When AgInSn in Ima2 is calculated with r2SCAN, the formation energy per atom is 0.0 eV/atom.

When Ni2AgAl3 in P4/mmm is calculated with r2SCAN, the formation energy per atom is -0.5 eV/atom.

We ran r2SCAN+rVV10 on In3SbTe2 in I4/mmm and found that its formation energy per atom is -0.3 eV/atom.

When orthorhombic NaLiPaTe3 in #63 is calculated with r2SCAN+rVV10, the formation energy per atom is -1.1 eV/atom.

We ran r2SCAN on orthorhombic NaLiS in #62 and found that its formation energy per atom is -1.4 eV/atom.

When monoclinic Mg3Au4Ga2 in #12 is calculated with r2SCAN, the formation energy per atom is -0.4 eV/atom.

When orthorhombic SrOsO4 in #57 is calculated with r2SCAN, the formation energy per atom is -1.9 eV/atom.

We ran r2SCAN on Ni3S in C2/m and found that its formation energy per atom is -0.2 eV/atom.

We ran r2SCAN+U on orthorhombic KBa2UO5 in #71 and found that its formation energy per atom is -3.1 eV/atom.

We ran r2SCAN+rVV10 on K4SiS4 in P42/nmc and found that its formation energy per atom is -1.4 eV/atom.

We ran r2SCAN on cubic La2AgZn6 in #225 and found that its formation energy per atom is -0.3 eV/atom.

We ran r2SCAN on CaMgCu2Si2 in P-3m1 and found that its formation energy per atom is -0.3 eV/atom.

We ran r2SCAN on monoclinic Li5PaO5 in #12 and found that its formation energy per atom is -2.6 eV/atom.

When orthorhombic Nd3Ir in #62 is calculated with r2SCAN, the formation energy per atom is -0.5 eV/atom.

When tetragonal Nb4ZnB in #124 is calculated with r2SCAN, the formation energy per atom is -0.3 eV/atom.

We ran r2SCAN on monoclinic Hf4CoAuP2 in #6 and found that its formation energy per atom is -0.9 eV/atom.